{"compound": "Cs2MoOCl5", "space_group": "I4mm", "system": "(100) slab, 7.2-Å-thick slab", "method": "LDA", "remark": "doubtful: it includes the strain energy of another functional's geometry", "surface energy σ [J/m²]": 0.16}
{"compound": "Hf5Rh4Zn", "space_group": "P4/mmm", "system": "niobium on the hafnium site (site 1 of 3), 1/20 substitution", "method": "r2SCAN", "remark": "doubtful", "substitutional energy [eV]": 1.20}